Simulation summary

* Cd<sub>5</sub>SeS<sub>4</sub> [R3m, #160]: r2SCAN+rVV10 mean on-site interatomic force constant (IFC) for Cd 96 N/m, mean on-site interatomic force constant (IFC) for Se 130 N/m, mean on-site interatomic force constant (IFC) for S 126 N/m
* ErS<sub>2</sub> [P2<sub>1</sub>/c, #14]: r2SCAN mean on-site interatomic force constant (IFC) for Er 121 N/m, mean on-site interatomic force constant (IFC) for S 125 N/m
* AlMnCu<sub>2</sub>Se<sub>4</sub> [I-4, #82]: r2SCAN mean on-site interatomic force constant (IFC) for Cu 74 N/m, mean on-site interatomic force constant (IFC) for Mn 113 N/m, mean on-site interatomic force constant (IFC) for Al 154 N/m, mean on-site interatomic force constant (IFC) for Se 133 N/m
* cobalt(II) sulfide [C2/m, #12]: r2SCAN+rVV10 mean on-site interatomic force constant (IFC) for Co 176 N/m, mean on-site interatomic force constant (IFC) for S 155 N/m
* Fe2Ge3O8 [C2/m]: r2SCAN+U mean on-site interatomic force constant (IFC) for Fe 161 N/m, mean on-site interatomic force constant (IFC) for Ge 443 N/m, mean on-site interatomic force constant (IFC) for O 254 N/m
* β-iron(II) selenide [P4/nmm, #129]: r2SCAN+rVV10 mean on-site interatomic force constant (IFC) for Fe 140 N/m, mean on-site interatomic force constant (IFC) for Se 134 N/m
* IrMgAgF<sub>6</sub> [P-31c, #163]: r2SCAN mean on-site interatomic force constant (IFC) for Ag 56 N/m, mean on-site interatomic force constant (IFC) for Mg 182 N/m, mean on-site interatomic force constant (IFC) for Ir 629 N/m, mean on-site interatomic force constant (IFC) for F 139 N/m
* PdNi<sub>3</sub>Ca<sub>3</sub>O<sub>8</sub> [R-3m, #166]: r2SCAN+U mean on-site interatomic force constant (IFC) for Ca 171 N/m, mean on-site interatomic force constant (IFC) for Ni 162 N/m, mean on-site interatomic force constant (IFC) for Pd 582 N/m, mean on-site interatomic force constant (IFC) for O 180 N/m
* ZrNa<sub>2</sub>Ge<sub>2</sub>O<sub>7</sub> [P-1, #2]: r2SCAN mean on-site interatomic force constant (IFC) for Na 45 N/m, mean on-site interatomic force constant (IFC) for Zr 371 N/m, mean on-site interatomic force constant (IFC) for Ge 596 N/m, mean on-site interatomic force constant (IFC) for O 252 N/m
* C7H7MnN7O [Cc]: r2SCAN+rVV10 mean on-site interatomic force constant (IFC) for Mn 127 N/m, mean on-site interatomic force constant (IFC) for C 809 N/m, mean on-site interatomic force constant (IFC) for O 455 N/m, mean on-site interatomic force constant (IFC) for N 678 N/m, mean on-site interatomic force constant (IFC) for H 228 N/m
* aluminum niobate [Pbcn, #60]: r2SCAN mean on-site interatomic force constant (IFC) for Al 306 N/m, mean on-site interatomic force constant (IFC) for Nb 454 N/m, mean on-site interatomic force constant (IFC) for O 246 N/m
* Rh<sub>2</sub>LaB<sub>2</sub>C [I4/mmm, #139]: r2SCAN mean on-site interatomic force constant (IFC) for La 109 N/m, mean on-site interatomic force constant (IFC) for Rh 199 N/m, mean on-site interatomic force constant (IFC) for B 205 N/m, mean on-site interatomic force constant (IFC) for C 321 N/m
* CaSrO<sub>2</sub> [I4<sub>1</sub>/amd, #141]: r2SCAN mean on-site interatomic force constant (IFC) for Sr 146 N/m, mean on-site interatomic force constant (IFC) for Ca 122 N/m, mean on-site interatomic force constant (IFC) for O 103 N/m
* Zr2O(AsO4)2 [C2/m]: r2SCAN mean on-site interatomic force constant (IFC) for Zr 367 N/m, mean on-site interatomic force constant (IFC) for As 804 N/m, mean on-site interatomic force constant (IFC) for O 274 N/m
* NaSn(C<sub>2</sub>O<sub>4</sub>)F·H<sub>2</sub>O [P-1, #2]: r2SCAN+rVV10 mean on-site interatomic force constant (IFC) for Na 54 N/m, mean on-site interatomic force constant (IFC) for Sn 172 N/m, mean on-site interatomic force constant (IFC) for H 271 N/m, mean on-site interatomic force constant (IFC) for C 869 N/m, mean on-site interatomic force constant (IFC) for O 447 N/m, mean on-site interatomic force constant (IFC) for F 103 N/m
* cubic Mn<sub>7</sub>CaO<sub>12</sub>: r2SCAN+U mean on-site interatomic force constant (IFC) for Ca 71 N/m, mean on-site interatomic force constant (IFC) for Mn 307 N/m, mean on-site interatomic force constant (IFC) for O 165 N/m